First-principles data

At the HSE06@PBE level, ferroelectric NNaO₂ (strained +4.5% in shear between [001] and [100]) shows a theoretical band gap of 4.40 eV. Experiment gives unstrained NNaO2 (Imm2) an optical gap of 3.14 eV (293 K). At the HSE06@PBE level, rhombohedral AlClLiN (space group R3m, no. 160) shows a theoretical smallest direct gap of 5.737 eV.